Computed values

Ag2CuPO4 (P1), +1.6% uniaxial strain along [001], other dimensions held | LAK | calculated band-gap energy 0.77 eV
orthorhombic CrNi5 (Cmmm) | PBEsol+DMFT | maximum long-time d-shell magnetic moment in the paramagnetic phase 1.640 μB | max. instantaneous d moment 2.582 μB | effective mass enhancement 2.190